Simulation summary

When CoRb2F6 [Fm-3m] (uniaxially strained by -3.6% along [001]) is calculated with PBEsol, the net magnetic moment is 0.11 μB/atom. We ran SevenNet-0 (machine-learned potential) on WHfO5 [Pm] and found that its volume is 14.3 Å³/atom.